gas-phase dissociative ionization e⁻ + MgCp(NEt2) → MgCp⁺ + NEt2 + 2 e⁻; B2GP-PLYP-D3(BJ)//ωB97X-D3(BJ) (remark: not checked against measurements); thermochemical reaction threshold ΔE(0 K) 9.61 eV
the gas-phase dissociative ionization e⁻ + La(SMe)3 → La(SMe)2 + SMe⁺ (rearranged) + 2 e⁻; CCSD(T)//ωB97X-D3(BJ) (remark: not checked against measurements); thermochemical reaction threshold ΔE(0 K) 11.71 eV